- monoclinic hafnium oxide (space group No. 14), complex of C substituting for O and S substituting for O, charge -2, on the O site with 4 Hf at 2.14 to 2.25 Å and the O site with 3 Hf at 2.04 to 2.14 Å: r²SCAN (remark: such values missed their lab check) initial-state O 1s binding-energy shift from the perfect crystal (one atom 2.3 Å from the defect's centre) -0.52 eV, initial-state O 1s binding-energy shift from the perfect crystal (one atom 3.1 Å from the defect's centre) -0.74 eV, initial-state O 1s binding-energy shift from the perfect crystal (mean over 2 atoms 3.7 Å from the defect's centre, the lower in value of 2 sorts there) -0.49 eV, initial-state O 1s binding-energy shift from the perfect crystal (one atom 3.7 Å from the defect's centre, the higher in value of 2 sorts there) -0.32 eV, initial-state O 1s binding-energy shift from the perfect crystal (one atom 4.0 Å from the defect's centre, the 3rd highest in value of 3 sorts there) -0.66 eV, initial-state O 1s binding-energy shift from the perfect crystal (one atom 4.0 Å from the defect's centre, the 2nd highest in value of 3 sorts there) -0.46 eV
- quartz (silica) (space group No. 154), complex of N substituting for O and P substituting for Si, charge 0: r²SCAN (remark: such values missed their lab check) initial-state O 1s binding-energy shift from the perfect crystal (mean over 3 atoms 2.0 Å from the defect's centre) 0.76 eV, initial-state Si 2p binding-energy shift from the perfect crystal (one atom 2.3 Å from the defect's centre) -0.63 eV, initial-state O 1s binding-energy shift from the perfect crystal (one atom 3.0 Å from the defect's centre) -0.34 eV, initial-state Si 2p binding-energy shift from the perfect crystal (one atom 3.1 Å from the defect's centre) 0.33 eV, initial-state O 1s binding-energy shift from the perfect crystal (one atom 3.3 Å from the defect's centre, the lower in value of 2 sorts there) -0.35 eV, initial-state O 1s binding-energy shift from the perfect crystal (one atom 3.3 Å from the defect's centre, the higher in value of 2 sorts there) 0.09 eV